DFT results

Q: What does r²SCAN+rVV10 give for Al₃CuP₂Se₂ (P-4m2)?
A: The electron DOS mass is 0.94 m₀, the m*_DOS,h is 3.38 m₀, the closest approach in energy of the next band to the lowest conduction band in the vicinity of the CBM is 0.00 eV, the smallest principal value of the conduction-band effective mass tensor is 0.31 m₀, the electron effective mass in the heaviest direction is 4.37 m₀ and the absolute CBM offset between spin channels is 0.00 eV.

Task: estimate the DFT-r2SCAN result for BLiS₃Sr (Pnma).
Answer: electron DOS mass 1.15 m₀, m*_DOS,h 3.75 m₀, closest approach in energy of the next band to the lowest conduction band in the vicinity of the CBM 0.25 eV, smallest principal value of the conduction-band effective mass tensor 0.71 m₀, electron effective mass in the heaviest direction 2.08 m₀ and absolute CBM offset between spin channels 0.00 eV

Task: estimate the a calculation of effective masses (r²SCAN on HSE06's structure, without spin-orbit coupling) result for Ca₂HfO₄ (calcium hafnium oxide) (Pbam).
Answer: electron DOS mass 0.75 m₀, m*_DOS,h 3.53 m₀, avg. m_h* 2.79 m₀, closest approach in energy of the next band to the lowest conduction band in the vicinity of the CBM 0.32 eV, smallest principal value of the conduction-band effective mass tensor 0.46 m₀ and electron effective mass in the heaviest direction 1.22 m₀

Q: What does a calculation of effective masses (r²SCAN on HSE06's structure, without spin-orbit coupling) give for AgPPtS₂ (P2₁/c)?
A: The electron DOS mass is 1.19 m₀, the m*_DOS,h is 2.32 m₀, the avg. m_h* is 1.26 m₀, the closest approach in energy of the next band to the lowest conduction band in the vicinity of the CBM is 0.00 eV, the smallest principal value of the conduction-band effective mass tensor is 0.36 m₀ and the electron effective mass in the heaviest direction is 1.27 m₀.

Q: What does r²SCAN+rVV10 give for O₅TeZn₂ (C2/c)?
A: The electron DOS mass is 0.28 m₀, the m*_DOS,h is 8.17 m₀, the closest approach in energy of the next band to the lowest conduction band in the vicinity of the CBM is 2.64 eV, the smallest principal value of the conduction-band effective mass tensor is 0.27 m₀, the electron effective mass in the heaviest direction is 0.30 m₀ and the absolute CBM offset between spin channels is 0.00 eV.

Task: estimate the a calculation of effective masses (r²SCAN on HSE06's structure, without spin-orbit coupling) result for K₂ZnTiO₄ (potassium zinc titanium oxide) (Pca2₁).
Answer: electron DOS mass 0.64 m₀, m*_DOS,h 19.15 m₀, avg. m_h* 17.24 m₀, closest approach in energy of the next band to the lowest conduction band in the vicinity of the CBM 0.31 eV, smallest principal value of the conduction-band effective mass tensor 0.63 m₀ and electron effective mass in the heaviest direction 0.66 m₀

Task: estimate the DFT-r2SCAN result for Sc2(CN2)3 (R-3c).
Answer: electron DOS mass 8.70 m₀, m*_DOS,h 13.72 m₀, closest approach in energy of the next band to the lowest conduction band in the vicinity of the CBM 0.00 eV, smallest principal value of the conduction-band effective mass tensor 1.00 m₀, electron effective mass in the heaviest direction 4.94 m₀ and absolute CBM offset between spin channels 0.00 eV

Q: What does r²SCAN+rVV10 give for CsGdZnTe3 (Cmcm)?
A: The electron DOS mass is 1.87 m₀, the m*_DOS,h is 0.90 m₀, the closest approach in energy of the next band to the lowest conduction band in the vicinity of the CBM is 0.05 eV, the smallest principal value of the conduction-band effective mass tensor is 0.29 m₀, the electron effective mass in the heaviest direction is 8.91 m₀ and the absolute CBM offset between spin channels is 0.00 eV.

Task: estimate the r²SCAN+rVV10 result for AlB₂O₆Sc (R-3).
Answer: electron DOS mass 7.78 m₀, m*_DOS,h 3.81 m₀, closest approach in energy of the next band to the lowest conduction band in the vicinity of the CBM 0.12 eV, smallest principal value of the conduction-band effective mass tensor 2.74 m₀, electron effective mass in the heaviest direction 9.60 m₀ and absolute CBM offset between spin channels 0.00 eV

Q: What does DFT-r2SCAN give for Ba2DySbO6 (Fm-3m)?
A: The electron DOS mass is 0.40 m₀, the m*_DOS,h is 7.30 m₀, the closest approach in energy of the next band to the lowest conduction band in the vicinity of the CBM is 0.57 eV, the smallest principal value of the conduction-band effective mass tensor is 0.41 m₀, the electron effective mass in the heaviest direction is 0.41 m₀ and the absolute CBM offset between spin channels is 0.00 eV.

Q: What does r²SCAN+rVV10 give for LaCoN3 (C2/m)?
A: The electron DOS mass is 5.00 m₀, the m*_DOS,h is 9.23 m₀, the closest approach in energy of the next band to the lowest conduction band in the vicinity of the CBM is 0.07 eV, the smallest principal value of the conduction-band effective mass tensor is 1.62 m₀, the electron effective mass in the heaviest direction is 2.73 m₀ and the absolute CBM offset between spin channels is 0.00 eV.

Task: estimate the r²SCAN+rVV10 result for ditellurium pentoxide (P2₁).
Answer: electron DOS mass 1.25 m₀, m*_DOS,h 4.72 m₀, closest approach in energy of the next band to the lowest conduction band in the vicinity of the CBM 2.02 eV, smallest principal value of the conduction-band effective mass tensor 0.55 m₀, electron effective mass in the heaviest direction 2.45 m₀ and absolute CBM offset between spin channels 0.00 eV

Task: estimate the r²SCAN+rVV10 result for ScGaO₃ (scandium gallium oxide) (C2/m).
Answer: electron DOS mass 0.47 m₀, m*_DOS,h 5.44 m₀, closest approach in energy of the next band to the lowest conduction band in the vicinity of the CBM 0.49 eV, smallest principal value of the conduction-band effective mass tensor 0.42 m₀, electron effective mass in the heaviest direction 0.59 m₀ and absolute CBM offset between spin channels 0.00 eV

Q: What does DFT-r2SCAN give for CsPrS₂ (cesium praseodymium sulfide) (R-3m)?
A: The electron DOS mass is 1.27 m₀, the m*_DOS,h is 2.16 m₀, the closest approach in energy of the next band to the lowest conduction band in the vicinity of the CBM is 2.24 eV, the smallest principal value of the conduction-band effective mass tensor is 0.49 m₀, the electron effective mass in the heaviest direction is 0.64 m₀ and the absolute CBM offset between spin channels is 0.00 eV.

Task: estimate the a calculation of effective masses (r²SCAN on HSE06's structure, without spin-orbit coupling) result for S₂SeZn₃ (Cc).
Answer: electron DOS mass 0.17 m₀, m*_DOS,h 1.43 m₀, avg. m_h* 0.77 m₀, closest approach in energy of the next band to the lowest conduction band in the vicinity of the CBM 1.10 eV, smallest principal value of the conduction-band effective mass tensor 0.18 m₀ and electron effective mass in the heaviest direction 0.18 m₀

Q: What does DFT-r2SCAN give for KS₄SiY (P2₁)?
A: The electron DOS mass is 2.44 m₀, the m*_DOS,h is 3.63 m₀, the closest approach in energy of the next band to the lowest conduction band in the vicinity of the CBM is 0.35 eV, the smallest principal value of the conduction-band effective mass tensor is 0.93 m₀, the electron effective mass in the heaviest direction is 7.84 m₀ and the absolute CBM offset between spin channels is 0.00 eV.

Task: estimate the a calculation of effective masses (r²SCAN on HSE06's structure, without spin-orbit coupling) result for beta-mercury tetraborate.
Answer: electron DOS mass 0.73 m₀, m*_DOS,h 6.65 m₀, avg. m_h* 3.93 m₀, closest approach in energy of the next band to the lowest conduction band in the vicinity of the CBM 0.41 eV, smallest principal value of the conduction-band effective mass tensor 0.72 m₀ and electron effective mass in the heaviest direction 0.87 m₀

Task: estimate the r²SCAN+rVV10 result for ZrNbO4F (P2221).
Answer: electron DOS mass 4.01 m₀, m*_DOS,h 2.77 m₀, closest approach in energy of the next band to the lowest conduction band in the vicinity of the CBM 0.07 eV, smallest principal value of the conduction-band effective mass tensor 0.92 m₀, electron effective mass in the heaviest direction 45.28 m₀ and absolute CBM offset between spin channels 0.00 eV

Q: What does r²SCAN+rVV10 give for CdGa4Sb4Se (R3m)?
A: The electron DOS mass is 0.04 m₀, the m*_DOS,h is 0.90 m₀, the closest approach in energy of the next band to the lowest conduction band in the vicinity of the CBM is 0.20 eV, the smallest principal value of the conduction-band effective mass tensor is 0.05 m₀, the electron effective mass in the heaviest direction is 0.06 m₀ and the absolute CBM offset between spin channels is 0.00 eV.

Q: What does r²SCAN, without spin-orbit coupling, at 300 K give for InAlO₃ (indium aluminum oxide) (P6₃/mmc)?
A: The electron DOS mass is 0.30 m₀ and the m*_DOS,h is 6.23 m₀.

Q: What does r²SCAN, without spin-orbit coupling, at 300 K give for chalcopyrite ZnGeP2 (I-42d)?
A: The electron DOS mass is 1.12 m₀ and the m*_DOS,h is 0.53 m₀.

Task: estimate the r²SCAN+rVV10 result for melilite-type Ba₂Ge₂MgO₇.
Answer: electron DOS mass 0.42 m₀, m*_DOS,h 16.50 m₀, closest approach in energy of the next band to the lowest conduction band in the vicinity of the CBM 1.81 eV, smallest principal value of the conduction-band effective mass tensor 0.41 m₀, electron effective mass in the heaviest direction 0.45 m₀ and absolute CBM offset between spin channels 0.00 eV

Task: estimate the r²SCAN+rVV10 result for cadmium pyrophosphate (P-1).
Answer: electron DOS mass 0.43 m₀, m*_DOS,h 3.68 m₀, closest approach in energy of the next band to the lowest conduction band in the vicinity of the CBM 2.29 eV, smallest principal value of the conduction-band effective mass tensor 0.42 m₀, electron effective mass in the heaviest direction 0.45 m₀ and absolute CBM offset between spin channels 0.00 eV

Task: estimate the r²SCAN+rVV10 result for breyite (calcium metasilicate).
Answer: electron DOS mass 0.50 m₀, m*_DOS,h 7.67 m₀, closest approach in energy of the next band to the lowest conduction band in the vicinity of the CBM 1.12 eV, smallest principal value of the conduction-band effective mass tensor 0.47 m₀, electron effective mass in the heaviest direction 0.55 m₀ and absolute CBM offset between spin channels 0.00 eV